DFT results

Calculations on P21/c HfO2 co-doped with 3.12% Gd and 3.12% Sc on the cation sublattice, charge-compensated by vacancies on 1.56% of O sites (stress-free, one quasi-random Hf30GdScO63 cell) with HSE06 on r²SCAN+rVV10 geometries (remark: not checked against measurements) yield an energy difference from the polar Pca2_1 phase, E − E(Pca2_1) of -62.8 meV per formula unit. With DFT (LDA), we obtain for antipolar o-ZrO2 (Pbca) with 12.5% Bi cation substitution compensated by 3.12% vacancies on the O sublattice (stress-free, one quasi-random Zr28Bi4O62 cell) (remark: not checked against measurements) an energy difference from the polar Pca2_1 phase, E − E(Pca2_1) of -3.6 meV per formula unit. With r²SCAN+rVV10, we obtain for tetragonal (P42/nmc) Hf0.5Zr0.5O2 with La on 3.12% of the cation sites, Sc on 3.12% of the cation sites and compensating vacancies on 1.56% of the O sites (stress-free, one quasi-random Hf15Zr15LaScO63 cell) (remark: this method missed its lab check; the tetragonal cell is distorted, and is tetragonal only on average) an energy difference from the polar Pca2_1 phase, E − E(Pca2_1) of 26.0 meV per formula unit. With DFT (PBEsol), we obtain for monoclinic (P21/c) ZrO2 with Al on 6.25% of the cation sites, Ge on 3.12% of the cation sites and compensating vacancies on 1.56% of the O sites (stress-free, one quasi-random Zr29Al2GeO63 cell) (remark: not checked against measurements; the polar phase is strongly distorted) an energy difference from the polar Pca2_1 phase, E − E(Pca2_1) of -36.5 meV per formula unit. Calculations on monoclinic (P21/c) Hf0.5Zr0.5O2 with Lu on 12.5% of the cation sites and Ta on 12.5% of the cation sites (stress-free, one quasi-random Hf12Zr12Lu4Ta4O64 cell) with DFT (r2SCAN) (remark: not checked against measurements) yield an energy difference from the polar Pca2_1 phase, E − E(Pca2_1) of -44.7 meV per formula unit. Calculations on antipolar o-HfO2 (Pbca) containing 3.12% Al and 3.12% Gd on a cation basis plus compensating V_O on 1.56% of the O sublattice (stress-free, one quasi-random Hf30AlGdO63 cell) with HSE06 on r²SCAN+rVV10 geometries (remark: not checked against measurements) yield an energy difference from the polar Pca2_1 phase, E − E(Pca2_1) of -10.9 meV per formula unit. Calculations on monoclinic (P21/c) ZrO2 with Ca on 3.12% of the cation sites and compensating vacancies on 1.56% of the O sites (stress-free, one quasi-random Zr31CaO63 cell) with DFT (PBEsol) (remark: not checked against measurements) yield an energy difference from the polar Pca2_1 phase, E − E(Pca2_1) of -46.7 meV per formula unit. Calculations on Hf0.5Zr0.5O2 (Pbcn, SG 60) with cadmium at 3.12% of cation sites, charge neutrality being kept by oxygen vacancies at 1.56% of oxygen sites (stress-free, one quasi-random Zr16Hf15CdO63 cell) with DFT (r2SCAN) (remark: not checked against measurements) yield an energy difference from the polar Pca2_1 phase, E − E(Pca2_1) of 68.3 meV per formula unit. Calculations on non-polar orthorhombic (Pbcn) HfO2 with Te on 3.12% of the cation sites (stress-free, one quasi-random Hf31TeO64 cell) with r²SCAN+rVV10 (remark: not checked against measurements) yield an energy difference from the polar Pca2_1 phase, E − E(Pca2_1) of 70.4 meV per formula unit. With DFT (PBEsol), we obtain for ytterbium-doped tetragonal Hf0.5Zr0.5O2 (space group P42/nmc) with Yb on 12.5% of its cation sites and compensating vacancies on 3.12% of its O sites (stress-free, one quasi-random Hf14Zr14Yb4O62 cell) (remark: the same calculation in r2SCAN+rVV10 missed its lab check) an energy difference from the polar Pca2_1 phase, E − E(Pca2_1) of -13.3 meV per formula unit. Calculations on the tetragonal P42/nmc phase of Hf0.5Zr0.5O2 with Y (12.5% of cation sites) and Ce (6.25% of cation sites), charge-balanced by vacancies on 3.12% of the O sublattice (stress-free, one quasi-random Hf13Zr13Y4Ce2O62 cell) with HSE06 on r²SCAN+rVV10 geometries (remark: the same calculation in r2SCAN+rVV10 missed its lab check; the polar phase is strongly distorted; a more distorted form of the stress-free polar phase is lower; the tetragonal cell is distorted, and is tetragonal only on average; nearer to cubic than to tetragonal) yield an energy difference from the polar Pca2_1 phase, E − E(Pca2_1) of -31.4 meV per formula unit. Calculations on antipolar orthorhombic (Pbca) ZrO2 with Al on 6.25% of the cation sites, Ga on 6.25% of the cation sites and compensating vacancies on 3.12% of the O sites (stress-free, one quasi-random Zr28Al2Ga2O62 cell) with r²SCAN+rVV10 (remark: not checked against measurements; the polar phase is strongly distorted) yield an energy difference from the polar Pca2_1 phase, E − E(Pca2_1) of 26.7 meV per formula unit. With DFT (PBEsol), we obtain for P21/c HfO2 co-doped with 6.25% Nb on the cation sublattice and 3.12% N on the anion sublattice (stress-free, one quasi-random Hf30Nb2O62N2 cell) (remark: not checked against measurements) an energy difference from the polar Pca2_1 phase, E − E(Pca2_1) of -69.3 meV per formula unit. Calculations on Gd-doped m-Hf0.5Zr0.5O2 (P21/c), 12.5 cat% Gd, with 3.12% compensating O vacancies (stress-free, one quasi-random Hf14Zr14Gd4O62 cell) with HSE06 on r²SCAN+rVV10 geometries (remark: not checked against measurements) yield an energy difference from the polar Pca2_1 phase, E − E(Pca2_1) of -36.4 meV per formula unit. Calculations on tetragonal (P42/nmc) Hf0.5Zr0.5O2 with Sm on 18.8% of the cation sites and compensating vacancies on 4.69% of the O sites (stress-free, one quasi-random Hf13Zr13Sm6O61 cell) with DFT (r2SCAN) (remark: the same calculation in r2SCAN+rVV10 missed its lab check; the polar phase is strongly distorted; a more distorted form of the stress-free polar phase is lower; the tetragonal cell is distorted, and is tetragonal only on average; nearer to cubic than to tetragonal) yield an energy difference from the polar Pca2_1 phase, E − E(Pca2_1) of -85.4 meV per formula unit. With DFT (r2SCAN), we obtain for Mn-doped m-Hf0.5Zr0.5O2 (P21/c), 3.12 cat% Mn, with 1.56% compensating O vacancies (stress-free, one quasi-random Zr16Hf15MnO63 cell) (remark: not checked against measurements) an energy difference from the polar Pca2_1 phase, E − E(Pca2_1) of -53.6 meV per formula unit. With HSE06 on r²SCAN+rVV10 geometries, we obtain for tetragonal (P42/nmc) HfO2 with Ce on 12.5% of the cation sites, with the dopants filling adjacent cation planes in turn, normal to the polar phase's b axis (stress-free, Hf28Ce4O64 cell) (remark: the same calculation in r2SCAN+rVV10 missed its lab check) an energy difference from the polar Pca2_1 phase, E − E(Pca2_1) of 50.9 meV per formula unit. Calculations on Sn-substituted ZrO2 (monoclinic, P21/c) with a Sn cation fraction of 12.5% (stress-free, one quasi-random Zr28Sn4O64 cell) with r²SCAN+rVV10 (remark: not checked against measurements) yield an energy difference from the polar Pca2_1 phase, E − E(Pca2_1) of -24.3 meV per formula unit. With DFT (r2SCAN), we obtain for yttrium and niobium co-doped HfO2, antipolar orthorhombic phase (Pbca), at 12.5% and 12.5% of cation sites, respectively (stress-free, one quasi-random Hf24Y4Nb4O64 cell) (remark: not checked against measurements) an energy difference from the polar Pca2_1 phase, E − E(Pca2_1) of -10.0 meV per formula unit. With r²SCAN+rVV10, we obtain for ZrO2 in the tetragonal P42/nmc phase with 12.5% lanthanum and 12.5% tantalum substitution on the cation sublattice (stress-free, one quasi-random Zr24La4Ta4O64 cell) (remark: this method missed its lab check; the polar phase is strongly distorted) an energy difference from the polar Pca2_1 phase, E − E(Pca2_1) of -36.7 meV per formula unit. With HSE06 on r²SCAN+rVV10 geometries, we obtain for antipolar orthorhombic (Pbca) HfO2 with Si on 6.25% of the cation sites (stress-free, one quasi-random Hf30Si2O64 cell) (remark: not checked against measurements) an energy difference from the polar Pca2_1 phase, E − E(Pca2_1) of 23.6 meV per formula unit. Calculations on HfO2 in the tetragonal P42/nmc phase with 12.5% scandium and 12.5% niobium substitution on the cation sublattice (stress-free, one quasi-random Hf24Sc4Nb4O64 cell) with DFT (LDA) (remark: the same calculation in r2SCAN+rVV10 missed its lab check) yield an energy difference from the polar Pca2_1 phase, E − E(Pca2_1) of 56.8 meV per formula unit. With HSE06 on r²SCAN+rVV10 geometries, we obtain for the tetragonal P42/nmc phase of Hf0.5Zr0.5O2 with Gd (6.25% of cation sites) and Ce (3.12% of cation sites), charge-balanced by vacancies on 1.56% of the O sublattice (stress-free, one quasi-random Zr15Hf14Gd2CeO63 cell) (remark: the same calculation in r2SCAN+rVV10 missed its lab check) an energy difference from the polar Pca2_1 phase, E − E(Pca2_1) of 15.7 meV per formula unit. With DFT (PBEsol), we obtain for ZrO2 in the tetragonal P42/nmc phase with 12.5% yttrium and 12.5% niobium substitution on the cation sublattice (stress-free, one quasi-random Zr24Y4Nb4O64 cell) (remark: the same calculation in r2SCAN+rVV10 missed its lab check) an energy difference from the polar Pca2_1 phase, E − E(Pca2_1) of -18.3 meV per formula unit. Calculations on antipolar o-Hf0.5Zr0.5O2 (Pbca) with 3.12% Co cation substitution compensated by 1.56% vacancies on the O sublattice (stress-free, one quasi-random Zr16Hf15CoO63 cell) with r²SCAN+rVV10 (remark: not checked against measurements) yield an energy difference from the polar Pca2_1 phase, E − E(Pca2_1) of -13.7 meV per formula unit. Calculations on co-substituted orthorhombic HfO2 (space group Pbcn, No. 60) with 6.25% Sc occupancy of the cation sites and 3.12% F occupancy of the anion sites (stress-free, one quasi-random Hf30Sc2O62F2 cell) with DFT (LDA) (remark: not checked against measurements) yield an energy difference from the polar Pca2_1 phase, E − E(Pca2_1) of 129.8 meV per formula unit. With r²SCAN+rVV10, we obtain for HfO2 (Pbcn, SG 60) with cobalt at 6.25% of cation sites, charge neutrality being kept by oxygen vacancies at 3.12% of oxygen sites (stress-free, one quasi-random Hf30Co2O62 cell) (remark: not checked against measurements) an energy difference from the polar Pca2_1 phase, E − E(Pca2_1) of 94.9 meV per formula unit. With r²SCAN+rVV10, we obtain for P21/c Hf0.5Zr0.5O2 co-doped with 6.25% V on the cation sublattice and 3.12% N on the anion sublattice (stress-free, one quasi-random Hf15Zr15V2O62N2 cell) (remark: not checked against measurements) an energy difference from the polar Pca2_1 phase, E − E(Pca2_1) of -41.8 meV per formula unit. Calculations on Ce-doped t-ZrO2 (P42/nmc, 6.25% Ce on cation sites) (stress-free, one quasi-random Zr30Ce2O64 cell) with DFT (PBEsol) (remark: the same calculation in r2SCAN+rVV10 missed its lab check) yield an energy difference from the polar Pca2_1 phase, E − E(Pca2_1) of 14.2 meV per formula unit. Calculations on tetragonal (P42/nmc) HfO2 with Y on 3.12% of the cation sites, Sc on 3.12% of the cation sites and compensating vacancies on 1.56% of the O sites (stress-free, one quasi-random Hf30YScO63 cell) with HSE06 on r²SCAN+rVV10 geometries (remark: the same calculation in r2SCAN+rVV10 missed its lab check; the tetragonal cell is distorted, and is tetragonal only on average) yield an energy difference from the polar Pca2_1 phase, E − E(Pca2_1) of 37.1 meV per formula unit. With HSE06 on r²SCAN+rVV10 geometries, we obtain for tetragonal (P42/nmc) Hf0.5Zr0.5O2 with Ga on 6.25% of the cation sites and compensating vacancies on 1.56% of the O sites (stress-free, one quasi-random Hf15Zr15Ga2O63 cell) (remark: the same calculation in r2SCAN+rVV10 missed its lab check) an energy difference from the polar Pca2_1 phase, E − E(Pca2_1) of 15.9 meV per formula unit. Calculations on monoclinic (P21/c) ZrO2 with Sc on 3.12% of the cation sites and Ta on 3.12% of the cation sites (stress-free, one quasi-random Zr30ScTaO64 cell) with HSE06 on r²SCAN+rVV10 geometries (remark: not checked against measurements) yield an energy difference from the polar Pca2_1 phase, E − E(Pca2_1) of -63.5 meV per formula unit.